Relaxed structures from a DFT study of interstitial H near the interface of amorphous Al2O3 on amorphous Si3N4

They can include metastable forms and reference structures, such as a clean host or a free molecule. Learned potentials proposed many of the starting structures, and made any amorphous part.

A periodic cell (Al104HN144O156Si108, net moment 1 μB), relaxed in HSE06:
513
Lattice="11 11 0 -11 11 0 0 0 22.616" pbc="T T T"
Si 0.881 6.203 0.148
Si 0.874 17.203 0.147
O 0.119 4.744 0.232
Si -5.157 12.141 0.235
Si 5.836 12.143 0.219
N -4.383 13.685 0.229
N 6.608 13.686 0.213
O 0.112 15.744 0.232
N 4.531 4.854 0.276
N 4.524 15.855 0.273
N -0.26 1.932 0.409
N 0.128 10.238 0.445
N -0.265 12.933 0.42
N 0.134 21.242 0.433
O 0.019 7.53 0.51
O 0.012 18.531 0.516
Si -0.861 8.893 0.716
Si -0.863 19.904 0.699
N 2.292 3.228 0.777
Al -8.988 9.906 0.759
Al 2.012 9.903 0.758
N 2.287 14.229 0.784
Si -5 15.204 0.761
Si 5.996 15.204 0.753
Al -2.196 2.379 0.956
Al -2.202 13.386 0.975
O -2.39 11.586 1.123
O 8.605 11.579 1.074
Si 3.174 12.749 1.072
Si -7.822 12.75 1.073
N 2.208 6.043 1.178
N 2.195 17.038 1.184
Si 3.15 4.62 1.278
N -9.027 11.623 1.337
N 1.971 11.62 1.335
Si 3.15 15.621 1.283
Si 3.322 7.321 1.41
N -4.09 9.137 1.396
N 6.922 9.13 1.389
Si 3.305 18.319 1.414
Si 0.305 0.661 1.509
Si 0.304 11.66 1.517
N -2.249 17.051 1.622
N -2.232 6.052 1.655
N -4.926 11.578 1.814
N 6.069 11.568 1.794
N -8.517 8.684 2.031
N 2.507 8.687 2.022
Si -3.493 10.709 1.995
Si 7.513 10.715 1.969
N -1.507 20.026 2.247
N -4.569 4.668 2.332
N -1.501 9.004 2.262
N -4.572 15.671 2.346
N -6.308 7.001 2.394
N 4.714 7.004 2.393
Si -5.141 8.347 2.53
Si 5.888 8.344 2.534
N -6.95 12.886 2.546
N 4.044 12.88 2.545
Si -2.35 7.501 2.619
Si -2.323 18.498 2.581
N -2.163 3.18 2.671
Si -2.855 4.756 2.655
N -2.163 14.216 2.703
Si -2.862 15.791 2.663
N 3.67 4.489 2.969
Si 4.895 11.4 3.043
N 3.677 15.488 2.972
N -0.07 0.318 3.14
N -6.163 9.588 3.13
N 4.856 9.577 3.142
N -0.069 11.322 3.15
Si -6.112 11.404 3.052
Si 5.086 5.455 3.164
Si 5.101 16.457 3.167
N -3.91 7.475 3.348
N 7.141 7.46 3.347
Si -7.802 9.292 3.466
Si 3.209 9.282 3.467
Si -1.297 10.138 3.592
Si 9.686 10.153 3.603
N -2.901 10.798 3.643
N 8.103 10.836 3.607
Si -7.632 13.941 3.717
Si 3.37 13.939 3.718
H -0.419 18.782 3.806
N 2.871 10.948 3.9
N -8.131 10.961 3.893
N -1.271 18.251 3.909
N 1.687 2.513 3.967
N -1.502 7.223 4.035
Si -9.658 11.842 4.041
N 1.681 13.513 3.978
N 0.354 4.921 4.133
Si 1.349 11.835 4.054
N 0.338 15.95 4.224
Si -2.127 3.135 4.43
N -2.571 4.989 4.435
Si -2.124 14.124 4.447
N -2.585 16.104 4.441
N -5.383 11.732 4.55
N 5.62 11.743 4.534
Si -0.851 5.829 4.685
Si -3.767 6.433 4.711
Si -3.838 17.456 4.738
N -5.301 5.633 4.789
N 5.651 5.65 4.798
Si -0.885 16.849 4.756
Si 7.24 11.519 4.936
Si 0.702 3.562 4.98
Si -3.78 11.454 4.978
Si 0.711 14.564 5.006
N -8.24 8.807 5.119
N 2.763 8.787 5.116
N -0.96 9.509 5.162
N -0.97 20.486 5.156
N -3.325 13.233 5.287
N 7.677 13.244 5.272
N -6.981 13.797 5.349
N 4.021 13.79 5.347
N -0.769 2.783 5.489
N -0.773 13.8 5.511
Si -1.664 7.979 5.58
Si -8.276 10.506 5.59
Si 2.735 10.483 5.599
N -9.83 11.246 5.66
N 1.179 11.23 5.677
Si -6.107 12.399 5.9
Si 4.898 12.394 5.892
N -3.362 7.48 5.989
N 7.529 7.555 5.975
Si -1.806 19.134 5.984
N -0.753 6.683 6.209
N 7.273 10.36 6.249
N -3.785 10.317 6.34
N -0.833 17.733 6.25
Si 5.172 5.5 6.438
Si -0.117 10.421 6.356
Si 5.203 16.513 6.419
Si -0.108 21.416 6.35
N 1.482 3.71 6.519
Si 2.924 7.819 6.488
N 1.501 14.702 6.534
Si 2.966 18.837 6.482
N -7.184 11.288 6.621
N 3.825 11.281 6.618
Si 3.149 3.425 6.7
N -6.361 7.223 6.714
Si 6.492 8.805 6.654
Si 3.171 14.428 6.701
N 4.586 7.188 6.761
Si -3.823 13.912 6.818
Si 7.186 13.906 6.809
N -1.254 11.512 7.045
N 3.763 4.934 7.071
Si -3.808 8.671 7.082
N 9.742 11.478 7.054
N 3.788 15.943 7.051
Si -0.971 2.136 7.167
N 1.825 6.714 7.235
N -4.945 12.64 7.18
N 6.057 12.636 7.166
Si -0.967 13.173 7.188
N 1.851 17.72 7.197
N -4.727 15.38 7.265
N 6.283 15.373 7.265
Si 8.391 10.548 7.498
Si -2.627 10.696 7.544
Si 0.148 6.492 7.576
N 0.444 9.428 7.626
Si 0.172 17.505 7.561
N -2.044 19.932 7.558
N 0.545 20.432 7.596
N -2.209 9.002 7.668
N -2.369 2.882 7.812
N -7.767 8.973 7.844
N 3.16 8.971 7.83
N -2.383 13.883 7.831
Si 0.86 3.909 8.143
N -7.499 13.523 8.132
N 3.502 13.518 8.132
Si 0.876 14.922 8.149
Si -6.419 7.975 8.238
Si -7.458 11.835 8.224
Si 3.54 11.825 8.22
Si 2.934 16.831 8.231
Si 2.913 5.827 8.256
Si 4.516 7.994 8.276
N 0.25 2.361 8.477
N -0.32 5.062 8.477
N 6.117 8.491 8.534
N 0.248 13.38 8.49
N -0.311 16.072 8.457
N -4.798 8.413 8.559
Si -0.838 8.858 8.62
Si -9.119 9.656 8.635
Si 1.818 9.651 8.636
Si -0.738 19.864 8.594
N -8.928 11.322 8.836
N 2.055 11.319 8.823
Si -4.729 12.113 8.821
Si 6.297 12.071 8.79
N -0.334 7.359 8.972
N -3.378 11.049 9.048
N 7.632 10.973 8.991
Si 6.04 15.031 9.037
Si -4.971 15.066 9.043
N -0.221 18.372 8.979
N 2.128 4.583 9.081
N 2.151 15.598 9.075
N 3.78 6.879 9.413
N -6.217 11.473 9.372
N 4.789 11.464 9.358
N 3.831 17.866 9.383
Si -2.7 3.229 9.473
Si -2.718 14.25 9.49
Si 3.256 3.427 9.598
N -3.502 4.785 9.595
N 6.72 13.512 9.554
N -4.305 13.551 9.574
Si 3.264 14.422 9.595
N -3.505 15.81 9.589
Si 1.191 1.527 9.684
Si 1.19 12.532 9.685
Si -0.404 17.038 9.943
N -1.06 20.778 9.945
Si -0.42 6.026 9.957
N -1.082 9.791 9.974
N -6.343 15.316 10.006
N 4.675 15.286 10.013
Si -4.794 8.432 10.295
Si 6.181 8.467 10.251
N 1.601 9.15 10.271
N 1.636 20.152 10.266
Si -2.612 10.331 10.436
Si 8.399 10.303 10.397
N 2.34 2.444 10.637
N 2.338 13.447 10.634
Al -7.914 8.111 10.692
Al 3.06 8.125 10.727
N -1.642 3.063 10.814
O -4.694 6.742 10.844
O 6.29 6.76 10.828
N -6.285 9.098 10.843
N -1.658 14.076 10.827
Si -3.335 5.724 10.906
O -1.789 6.175 10.924
N 4.695 9.11 10.883
Si -6.405 10.843 10.941
Si 4.587 10.855 10.933
Si -3.334 16.77 10.886
O -1.789 17.224 10.88
Si 0.313 21.036 10.945
N 0.284 0.822 10.98
Al 4.569 5.819 11.043
Si 0.298 10.049 10.96
N 0.274 11.836 10.979
Al 4.574 16.797 11.032
O 0.714 5.923 11.073
O 0.702 16.875 11.079
N -3.516 9.049 11.204
N 7.475 9.045 11.175
Si -1.157 1.586 11.552
N 8.655 11.418 11.634
Si -1.158 12.604 11.568
N -2.342 11.435 11.673
O -7.727 11.1 11.935
O 3.263 11.114 11.929
O 3.443 17.894 11.937
O 3.433 6.903 11.967
N -5.313 11.428 12.122
N 5.68 11.447 12.108
Al -8.341 12.753 12.311
Al 2.655 12.763 12.316
Al -1.765 3.989 12.417
O -3.329 4.967 12.446
O -0.012 9.587 12.431
Al -1.773 15.014 12.422
O -3.318 16.011 12.431
O -0.016 20.558 12.408
O 4.973 5.167 12.803
Al 0.945 5.8 12.769
O 4.964 16.176 12.81
Al 0.934 16.793 12.775
Al -3.64 11.305 12.892
Al 7.357 11.307 12.859
Al -3.694 8.464 12.98
Al 7.297 8.467 12.95
O -7.007 13.764 13.09
O 3.991 13.771 13.092
O -1.194 2.31 13.171
O -1.181 13.331 13.185
O -0.424 4.692 13.253
O -0.442 15.71 13.276
O 1.999 4.45 13.357
Al -6.26 10.233 13.384
Al 4.733 10.238 13.363
Al -5.651 12.748 13.431
Al 5.35 12.752 13.424
O 1.983 15.439 13.361
Al -6.69 7.243 13.469
O -4.828 7.238 13.476
O 6.163 7.248 13.474
Al 4.306 7.269 13.486
O 1.435 1.706 13.708
O 1.124 7.187 13.722
Al -1.064 9.724 13.722
O 1.429 12.706 13.714
O 1.138 18.186 13.712
Al -1.067 20.718 13.696
Al -4.502 5.49 13.819
O -2.121 8.27 13.813
Al -4.504 16.501 13.81
O -2.13 19.268 13.793
Al 0.648 3.365 13.916
Al 3.694 4.409 13.938
O -7.061 8.85 13.908
O 3.929 8.871 13.933
O -4.379 9.849 13.897
O 6.619 9.854 13.87
O -3.917 12.777 13.923
O 7.086 12.774 13.907
Al 0.621 14.36 13.921
Al 3.678 15.406 13.942
O 8.747 10.908 14.233
O -2.256 10.91 14.255
O -6.516 11.576 14.48
O 4.482 11.58 14.468
O 3.824 6.173 14.785
Al -2.199 12.714 14.841
Al 8.802 12.71 14.821
O 3.815 17.167 14.783
O 0.276 9.861 14.895
O 0.277 20.861 14.871
Al 0.88 8.197 15.03
Al -10.005 11.531 15.042
Al 0.882 19.198 15.015
O -3.135 5.972 15.091
Al 0.997 11.533 15.051
O -3.139 16.974 15.085
O -5.042 15.286 15.152
O 5.961 15.283 15.156
Al -2.183 7.424 15.41
Al -2.187 18.428 15.392
O -2.252 3.421 15.481
Al 7.47 10.265 15.532
O -2.254 14.425 15.494
Al -3.531 10.265 15.559
O -0.496 1.257 15.702
O 0.56 3.566 15.689
O 3.392 3.687 15.663
O -0.499 12.257 15.711
O 0.55 14.569 15.697
O 3.386 14.687 15.666
O -0.475 7.398 15.97
O -0.476 18.397 15.954
O -8.667 11.126 16.102
O 2.336 11.128 16.107
Al -3.53 4.571 16.185
Al 3.102 6.764 16.244
O 2.195 8.279 16.206
Al -6.743 11.258 16.198
Al 4.263 11.253 16.184
Al -3.537 15.576 16.181
Al 3.099 17.764 16.242
O 2.194 19.281 16.196
O -2.896 8.775 16.339
O 8.104 8.778 16.322
O -4.969 10.688 16.45
O 6.035 10.689 16.428
O -2.837 11.87 16.429
O 8.167 11.867 16.413
Al -6.046 14.466 16.504
Al 4.951 14.463 16.501
Al -0.933 3.572 16.638
O 1.752 5.684 16.595
O 1.748 16.687 16.595
Al 1.978 3.934 16.691
Al -0.937 14.579 16.654
Al 1.972 14.936 16.693
O -6.117 12.762 16.879
O 4.888 12.76 16.868
Al 0.166 6.288 17.189
Al 0.164 17.299 17.185
O -1.217 5.184 17.333
Al -8.675 9.721 17.262
Al 2.331 9.722 17.266
Al 9.911 11.812 17.347
Al -4.384 12.305 17.29
Al 6.62 12.3 17.274
O -1.219 16.194 17.347
Al -1.09 11.813 17.359
O -4.185 14.193 17.354
O 6.824 14.188 17.353
O -4.208 5.671 17.568
O -7.024 10.114 17.589
O 3.985 10.114 17.583
O -4.207 16.674 17.565
O 4.148 6.821 17.656
O 4.144 17.821 17.656
O -1.408 2.491 17.959
O -1.411 13.493 17.969
O -1.442 10.198 18.062
O 9.559 10.198 18.051
O 4.553 15.149 18.094
O -6.449 15.156 18.096
Al -5.158 6.969 18.235
Al 5.845 6.972 18.23
Al -2.798 8.961 18.226
Al 8.202 8.964 18.209
O 1.504 3.424 18.313
O -4.643 8.605 18.304
O 6.358 8.608 18.296
O 1.496 14.428 18.316
O 0.48 0.811 18.359
O 0.477 11.813 18.366
O 1.336 9.278 18.604
Al -5.585 10.103 18.627
Al 5.416 10.104 18.628
O 1.328 20.272 18.595
Al -4.692 15.325 18.744
Al 6.31 15.316 18.738
O 0.813 6.442 18.806
O -2.035 7.444 18.82
O -4.295 11.387 18.84
O 6.706 11.387 18.828
O 0.807 17.444 18.805
O -2.034 18.448 18.807
Al 3.655 6.23 19.298
Al -0.03 10.293 19.285
Al 3.65 17.237 19.302
Al -0.034 21.292 19.276
Al 1.476 1.916 19.417
Al -1.825 5.772 19.38
Al 1.472 12.919 19.422
Al -1.82 16.77 19.356
Al -1.794 3.155 19.517
Al -1.795 14.154 19.529
O -3.089 4.468 19.601
O -3.089 15.468 19.599
O -7.736 12.8 19.699
O 3.26 12.801 19.698
Al -6.988 14.378 19.655
Al 4.013 14.379 19.655
O -0.662 4.476 19.764
O -5.643 6.173 19.844
O 5.365 6.165 19.838
O -0.663 15.474 19.768
Al 1.095 4.813 19.921
Al 1.267 7.827 19.856
Al 1.093 15.811 19.919
Al 1.262 18.828 19.854
O 2.941 4.8 19.977
O 3.079 7.729 19.996
O 2.938 15.801 19.973
O 3.072 18.735 19.998
O -2.998 9.45 20.079
O 8.002 9.453 20.067
O -6.483 10.172 20.158
O 4.515 10.172 20.155
O -5.304 14.43 20.195
O 5.698 14.432 20.193
Al -3.104 11.29 20.301
Al 7.897 11.292 20.292
O -0.142 8.786 20.401
O 9.791 11.265 20.45
O -2.891 13.086 20.364
O 8.113 13.088 20.359
O -0.145 19.787 20.399
O -1.212 11.263 20.46
Al -1.792 8.187 20.602
Al -1.796 19.185 20.587
O -9.592 11.534 20.7
O 1.402 11.534 20.705
O 1.037 3.149 20.915
O 1.035 14.148 20.92
Al -7.669 11.357 20.963
Al 3.324 11.355 20.961
O -1.921 6.456 21.084
O -1.923 17.455 21.066
O 1.133 6.32 21.155
Al -6.899 8.715 21.176
Al 4.103 8.713 21.172
Al -3.785 14.405 21.224
Al 7.22 14.41 21.219
O 1.129 17.321 21.156
O -5.089 8.108 21.478
O 5.917 8.105 21.465
Al -0.061 0.525 21.694
Al -0.064 11.522 21.705
Al 5.332 6.344 21.845
O -4.244 11.067 21.803
O 6.746 11.064 21.786
Al -5.674 6.347 21.852
O -8.116 9.781 21.896
O 2.878 9.775 21.89
O -4.166 5.272 22.21
Al -3.94 9.247 22.192
Al 7.06 9.247 22.18
O -4.165 16.263 22.205
O -2.212 3.744 22.275
O -2.128 8.786 22.282
O -2.21 14.736 22.274
O -2.129 19.787 22.269
N -6.803 12.213 22.406
N 4.188 12.214 22.4
Al -2.293 5.496 22.522
O -7.085 7.458 22.492
O 3.93 7.457 22.488
Al -2.292 16.488 22.498
Si 0.794 3.259 22.571
Si 0.791 14.259 22.575
